DFT results

a free-standing (100) film of 8 cation layers cut from tetragonal (P42/nmc) Hf0.5Zr0.5O2, indexed on a 3.6 × 3.6 × 5.2 Å cell, Hf and Zr in alternate planes, at -3% biaxial strain, bare
functional: r²SCAN+rVV10
remark: this method missed its lab check; the film left that phase as it relaxed, and what it became depends on the search
relaxation of the metal-layer spacing d_1,2 compared with the bulk crystal (first layer on the side with the higher vacuum energy level): -11.0 %
relaxation of the metal-layer spacing d_2,3 compared with the bulk crystal (first layer on the side with the higher vacuum energy level): 6.8 %
relaxation of the metal-layer spacing d_3,4 compared with the bulk crystal (first layer on the side with the higher vacuum energy level): 6.3 %
relaxation of the metal-layer spacing d_4,5 compared with the bulk crystal (first layer on the side with the higher vacuum energy level): 3.3 %
relaxation of the metal-layer spacing d_5,6 compared with the bulk crystal (first layer on the side with the higher vacuum energy level): 6.4 %
relaxation of the metal-layer spacing d_6,7 compared with the bulk crystal (first layer on the side with the higher vacuum energy level): 6.4 %

free-standing (111) slab of polar orthorhombic (Pca21) HfO2 with 5 cation layers, polar axis c, in-plane lattice relaxed, with areas as cut, with 1 × (OH⁻ added on the positive face and H⁺ added on the negative face) per 45 Å² cell
functional: r²SCAN+rVV10
remark: not checked against measurements
relative change in interlayer spacing from the bulk value for cation layers 1 and 2 (layer 1 at the positive face of the polarisation): 1.5 %
relative change in interlayer spacing from the bulk value for cation layers 2 and 3 (layer 1 at the positive face of the polarisation): 1.0 %
relative change in interlayer spacing from the bulk value for cation layers 3 and 4 (layer 1 at the positive face of the polarisation): 1.4 %
relative change in interlayer spacing from the bulk value for cation layers 4 and 5 (layer 1 at the positive face of the polarisation): 0.9 %

slab model of the tetragonal ZrO2 (101) surface (P42/nmc, free-standing, 5 cation layers), planes indexed in a 3.6 Å × 3.6 Å × 5.2 Å cell, 3 O → 2 N exchanges at a coverage of 1 per 45 Å² cell on each face
functional: r²SCAN+rVV10
remark: not checked against measurements; it may have no barrier to the lower form; only metastable
relaxation of the metal-layer spacing d_1,2 compared with the bulk crystal (first layer on the side with the higher vacuum energy level): -1.1 %
relaxation of the metal-layer spacing d_2,3 compared with the bulk crystal (first layer on the side with the higher vacuum energy level): 2.0 %
relaxation of the metal-layer spacing d_3,4 compared with the bulk crystal (first layer on the side with the higher vacuum energy level): 2.6 %
relaxation of the metal-layer spacing d_4,5 compared with the bulk crystal (first layer on the side with the higher vacuum energy level): -2.6 %

a free-standing (100) film of 6 cation layers cut from brookite (Pbca) TiO2, indexed on a 9.2 × 5.4 × 5.1 Å cell, with 1 H2O taken up on each face per 28 Å² cell
functional: r²SCAN+rVV10
remark: not checked against measurements
deviation of the cation interplanar spacing d_1,2 from its bulk value (planes indexed from the surface, averaged over the two film surfaces): -2.3 %
deviation of the cation interplanar spacing d_2,3 from its bulk value (planes indexed from the surface, averaged over the two film surfaces): 0.0 %
deviation of the cation interplanar spacing d_3,4 from its bulk value (planes indexed from the surface, averaged over the two film surfaces): -0.8 %